First-principles data

## triclinic C14H16CuN2O6 (P-1)
r2SCAN+rVV10 results
mean Bader basin volume (N): 12.4 Å³
mean Bader basin volume (H): 5.8 Å³
mean Bader basin volume (Cu): 11.8 Å³
mean Bader basin volume (C): 9.5 Å³
mean Bader basin volume (O): 16.5 Å³

## triclinic CuC6H8O4·2H2O (P-1)
r2SCAN+rVV10 results
mean Bader basin volume (Cu): 10.3 Å³
mean Bader basin volume (H): 4.5 Å³
mean Bader basin volume (C): 7.0 Å³
mean Bader basin volume (O): 15.2 Å³

## tetragonal AcBi2O4At (P4/mmm)
r²SCAN results
mean Bader basin volume (Bi): 21.6 Å³
mean Bader basin volume (Ac): 20.6 Å³
mean Bader basin volume (O): 14.5 Å³
mean Bader basin volume (At): 44.9 Å³

## tetragonal Sr2CaPt4In3 (P-4m2)
r²SCAN results
mean Bader basin volume (Sr): 20.1 Å³
mean Bader basin volume (Ca): 13.7 Å³
mean Bader basin volume (Pt): 30.7 Å³
mean Bader basin volume (In): 21.7 Å³